Crystal	Space group	Functional	Result
Pd2As2O7	C2/c	HSE06	theoretical direct band gap 2.86 eV; theoretical SOC-corrected band gap 2.72 eV
Sr2GaBiAs	P21/m	r2SCAN+rVV10	barycentre of the filled part of the Bi 6p band referenced to the Fermi energy -2.49 eV; number of electrons in occupied 4s states per As atom 1.7; barycentre of the filled part of the As 4s band referenced to the Fermi energy -10.58 eV; number of electrons in occupied 4p states per As atom 4.5; barycentre of the filled part of the As 4p band referenced to the Fermi energy -2.32 eV